Compound; Space group; Case; Theory; Remark; Result
Fe2CoNi5; Cmmm; -; PBEsol; -; calculated band gap 0.00 eV
silver arsenate; R3c; P substitutional on O (1-fold site), 1-in-16 replacement; rMS-RPBEl; doubtful: it includes the strain energy of another functional's geometry; substitution energy E_sub 1.48 eV
orthorhombic NiGe; Pnma; (010) surface, 6.9 Å film; vdW-DF-cx; doubtful: it includes the strain energy of another functional's geometry; surface energy σ 1.89 J m-2
Nb4AlC2 (niobium aluminum carbide); Cmcm; Cd substitutional on Al, 1-in-4 replacement; optB88-vdW; doubtful: it includes the strain energy of another functional's geometry; substitution energy E_sub 1.65 eV
(1 1 0)-oriented intermetallic Sc3Pd2 surface; P4/mmm; thickness t = 4.6 Å; PBEsol; -; DOS near EF (about ±0.2 eV) 1.156 states/eV per atom
Sc5SbTe5; P-1; -; r2SCAN; -; "a-axis length 5.880 angstrom; b-axis lattice constant 7.172 angstrom; unit-cell edge length c 8.267 angstrom"
TaNbAs4 (tantalum niobium arsenide); P1; -; r2SCAN; -; calculated band gap 0.00 eV
Al7P2As5; Cm; -; HSE06; -; "calculated largest eigenvalue gap in the neighborhood of the Fermi level 2.088 eV; calculated energy of the lowest unoccupied state relative to the highest occupied state 2.088 eV"